First-principles data

At the r2SCAN+rVV10 level, AlRbSi (C2/m) shows a calculated density of 2.51 g/cm^3, a signed distance to the hull of all other phases (positive above) of 135 meV atom⁻¹ and an E_coh of 3.12 eV per atom.